Zirconium substituting for scandium (Zr(Sc)) in TiSc4N4 [I4/m] (1 out of 16) was studied in DFT-HSE06 (remark: doubtful: it includes the strain energy of another functional's geometry), where its substitution energy E_sub equals 0.34 eV.
Within DFT-r2SCAN, P substituting for O (next to 4 Sn) in a sheet of Sn3CuO4 (1 in 16) is found to have a substitution energy E_sub of 5.35 eV.
Within DFT-PBEsol, cobalt substituting for rhodium (Co(Rh)) in NiRh3La2 [R-3m] (1 out of 12) is found to have a substitution energy E_sub of 0.97 eV.
Within mBEEF, selenium substituting for sulfur (Se(S)) (site 1 of 6) in MoWNbS6 [P3m1] (1 out of 24) (remark: doubtful: it includes the strain energy of another functional's geometry) is found to have a substitution energy E_sub of 0.48 eV.
Aluminum substituting for cobalt (Al(Co)) in ZnCo2Zr [Fm-3m] (1 out of 16) was studied in DFT-r2SCAN, where its substitution energy E_sub equals 0.44 eV.
Within DFT-HSE06, zinc substituting for cobalt (Zn(Co)) in Co8RhS8 [I4/mmm] (1 out of 16) (remark: doubtful: the cell isn't fully relaxed) is found to have a substitution energy E_sub of -0.25 eV.
Mg substituting for In in LaCuIn [P31m] (1 in 9) was studied in DFT-HSE06, where its substitution energy E_sub equals 0.76 eV.
Ti substituting for Zr in Zr2MoFe3 [R-3m] (1 in 12) was studied in DFT-r2SCAN, where its substitution energy E_sub equals 0.21 eV.
Silver substituting for palladium (Ag(Pd)) in In4PdSr [P2_1/m] (1 out of 4) was studied in optB88-vdW (remark: doubtful: it includes the strain energy of another functional's geometry), where its substitution energy E_sub equals 1.00 eV.
Within DFT-r2SCAN, Mg substituting for Ti in TiTa5Al2C4 [P3m1] (1 in 4) is found to have a substitution energy E_sub of 2.34 eV.
Germanium substituting for magnesium (Ge(Mg)) (6-fold site) in Nb6Mg3O11 [P-3m1] (1 out of 6) was studied in DFT (LDA) (remark: doubtful: it includes the strain energy of another functional's geometry), where its substitution energy E_sub equals 4.55 eV.
Carbon substituting for nitrogen (C(N)) (next to 6 Sc) in AlSc6N7 [R-3] (1 out of 14) was studied in MACE-MPA-0+D3(BJ) (machine-learned potential), where its substitution energy E_sub equals 3.79 eV.
Copper substituting for platinum (Cu(Pt)) (site 2 of 2) in Pt4ScMgSi2 [Amm2] (1 out of 12) was studied in PET-MAD-S 1.6 (machine-learned potential), where its substitution energy E_sub equals 1.18 eV.
Nitrogen substituting for carbon (N(C)) (5-fold site) in calcium carbide-III [C2/m] (1 out of 16) was studied in PET-OMat-S (machine-learned potential), where its substitution energy E_sub equals -1.64 eV.
Within DFT-r2SCAN, tin substituting for molybdenum (Sn(Mo)) in A15 AlMo3 [Pm-3n] (1 out of 24) is found to have a substitution energy E_sub of 2.36 eV.
Tellurium substituting for selenium (Te(Se)) in Cd6S5Se [P2/m] (1 out of 4) was studied in PET-OMat-S+D3(BJ) (machine-learned potential), where its substitution energy E_sub equals 0.76 eV.
Within DFT-r2SCAN, zirconium substituting for titanium (Zr(Ti)) (14-fold site) in Ti5Si4 [P4_12_12] (1 out of 20) is found to have a substitution energy E_sub of 0.54 eV.
Zr substituting for Th in ThSnI6 [P-31c] (1 in 4) was studied in DFT (LDA) (remark: doubtful: it includes the strain energy of another functional's geometry), where its substitution energy E_sub equals 1.37 eV.
Within PET-OMat-S (machine-learned potential), nickel substituting for iridium (Ni(Ir)) in IrFe3 [P4/mmm] (1 out of 8) is found to have a substitution energy E_sub of 0.26 eV.
Lithium substituting for cadmium (Li(Cd)) in CdFrCl3 [Pm-3m] (1 out of 8) was studied in DFT-PBEsol, where its substitution energy E_sub equals 0.32 eV.
Within r2SCAN+rVV10+SOC, Pb substituting for Al in Ti5ZnAl2 [C2/m] (1 in 8) is found to have a substitution energy E_sub of 1.14 eV.
Within DFT (LDA), bromine substituting for selenium (Br(Se)) (next to 3 As) in Sn2As2Se5 [P-3m1] (1 out of 20) (remark: doubtful: it includes the strain energy of another functional's geometry) is found to have a substitution energy E_sub of 0.58 eV.
Within DFT-r2SCAN, manganese substituting for titanium (Mn(Ti)) in gamma′-Co3Ti (1 out of 8) (remark: doubtful) is found to have a substitution energy E_sub of 0.94 eV.
Ni substituting for Pt (site 1 of 4) in Pt7In3 [P-1] (1 in 21) was studied in DFT-PBEsol, where its substitution energy E_sub equals 0.38 eV.